Computed values

Within r2SCAN, Y8ZnAl2 (C2/m, monoclinic) is found to have a principal EFG component Vzz at the Zn site of 1.10 ×10²¹ V/m², an asymmetry parameter η of the Zn EFG tensor of 0.38, a Zn NQCC (absolute value) of 3.25 MHz, a position of the highest-frequency peak in the zinc NQR spectrum of 0.950 MHz, a principal EFG component Vzz at the Al site of 1.05 ×10²¹ V/m² and an asymmetry parameter η of the Al EFG tensor of 0.90.

Cs2AmBr6 (P-3m1) was studied in r2SCAN+rVV10, where its ⟨V_Bader⟩(Cs) equals 38.1 Å³, its ⟨V_Bader⟩(Am) equals 18.9 Å³ and its ⟨V_Bader⟩(Br) equals 38.3 Å³.

Ti6Fe5Cu (Immm, orthorhombic) was studied in r2SCAN, where its enthalpy of formation equals -0.18 eV per atom.

Within HSE06, PbTe3 (Im-3m, cubic) is found to have a bandgap calculated with spin–orbit coupling (SOC) of 0.00 eV.

Within r2SCAN+rVV10 shifted to the HSE06 gap, KSr2AcTe4 (P2/m) is found to have a theoretical absorption onset relative to the band gap of 0.97 eV, an absorption threshold for vertical transitions at α = 10 μm⁻¹ of 2.96 eV, an absorption coefficient at 589 nm from direct transitions of 0.040 per μm and an ideal solar cell efficiency η (thickness L = 0.5 μm, direct absorption) of 5.6 %.

Within r2SCAN+rVV10, Rb2LiTiSb2 (Ibam, orthorhombic) is found to have a closest Ti–Sb contact distance of 2.76 Å, a closest Li–Sb contact distance of 2.93 Å and a closest Rb–Li contact distance of 3.69 Å.

Within r2SCAN+rVV10, PtGeS4 (C2/m, monoclinic) is found to have an elastic constant C11 of 36.2 GPa, an elastic constant C12 of 16.4 GPa, an elastic constant C13 of 18.0 GPa, an elastic constant C22 of 180 GPa, an elastic constant C23 of 45.4 GPa and an elastic constant C33 of 187 GPa.

LiMnH3 (Pmmn, orthorhombic) was studied in r2SCAN, where its real part of the dielectric constant at a wavelength of 633 nm equals 3.2 and its ε2 at 633 nm equals 6.2.

KAgGaF6 (C2) was studied in r2SCAN shifted to the HSE06 gap, where its index of refraction at 589 nm for light polarized 33° from the c-axis equals 1.42, its 589 nm refractive index along an indicatrix axis inclined at 35° to a equals 1.52 and its refractive index nb at 589 nm equals 1.60.

Ca4BiNSe (Cmcm) was studied in r2SCAN shifted to the HSE06 gap + SOC, where its theoretical absorption onset relative to the band gap equals 0.43 eV, its absorption threshold for vertical transitions at α = 10 μm⁻¹ equals 2.39 eV, its absorption coefficient at 589 nm from direct transitions equals 6.4 per μm and its ideal solar cell efficiency η (thickness L = 0.5 μm, direct absorption) equals 19.9 %.

Within r2SCAN, Ba5SrAg3 (C2/m) is found to have an electronic density of states at the Fermi level N(EF) of 0.97 per eV per atom.

Within r2SCAN+U, GaUCl5 (C2/c, monoclinic) is found to have a 4s-projected electron count per Ga site in the occupied bands of 1.9, a DOS-weighted average of E − E_VBM over occupied Ga 4s states of -2.68 eV, a 4p-projected electron count per Ga site in the occupied bands of 0.7, a 6d-projected electron count per U site in the occupied bands of 2.1, a 5f-projected electron count per U site in the occupied bands of 2.8 and a DOS-weighted average of E − E_VBM over occupied U 5f states of -0.84 eV.